Calculated properties

Formula & Symmetry & Functional & Result \\
\hline
Co2AlRh3S8 & R-3m & r2SCAN+rVV10 & formation energy from the elements -0.74 eV atom⁻¹ \\
YTiRuO$_{6}$ & No. 33 & DFT-r2SCAN & modulus of rigidity (G) 98 GPa; E 250 GPa \\